DFT results

According to PET-MAD-S 1.6 (machine-learned potential), Mg4Te3S in Cm has a formation enthalpy of -1.19 eV per atom.
According to SevenNet-0 (machine-learned potential), AlLaSn in P63/mmc has a formation enthalpy of -0.61 eV per atom.
According to r2SCAN+SOC, CsSrF3 in R-3c has a formation enthalpy of -3.68 eV per atom.
According to r²SCAN, WTaGe2Si2 in Cm has a formation enthalpy of -0.17 eV per atom.
According to HSE, W2Mo4RuIr in Pmmm (remark: doubtful: it includes the strain energy of another functional's geometry) has a formation enthalpy of 0.04 eV per atom.
At the r²SCAN level, ZrNiAl in P6_3/mmc shows a formation enthalpy of -0.58 eV per atom.
According to HSE, Sr2Ag2Al in Immm has a formation enthalpy of -0.27 eV per atom.
At the r2SCAN+rVV10 level, Hf2ZrN in Cmmm shows a formation enthalpy of -1.09 eV per atom.